{"compound": "monoclinic Sn2SrBr5Cl", "space_group": "Cm", "method": "PBEsol", "bulk modulus [GPa]": 18}
{"compound": "tetragonal ZnRh2Mo", "space_group": "P4/mmm", "method": "PBEsol", "bulk modulus [GPa]": 237}
{"compound": "chalcopyrite CdGeP2", "method": "PET-OMAD-S (machine-learned potential)", "bulk modulus [GPa]": 72}
{"compound": "tetragonal AlPd2Zr2Sb", "space_group": "I-42d", "method": "PBEsol", "bulk modulus [GPa]": 131}
{"compound": "Sc3SnO", "space_group": "Pm-3m", "method": "MACE-MPA-0 (machine-learned potential)", "bulk modulus [GPa]": 101}
{"compound": "orthorhombic SnRhCoMn", "space_group": "Pmmm", "method": "PBEsol", "bulk modulus [GPa]": 184}
{"compound": "rhombohedral Y3Sc5N8", "space_group": "R-3m", "method": "PET-MAD-S 1.6 (machine-learned potential)", "bulk modulus [GPa]": 169}
{"compound": "tetragonal TaNa3Se4", "space_group": "I-42m", "method": "HSE06", "bulk modulus [GPa]": 20}